Calculated properties

PBE gives VTaO5 in #31 (-0.8% biaxial strain in the (010) plane) a lowest optical phonon frequency at Γ (imaginary shown as negative) of 33.75 cm^-1.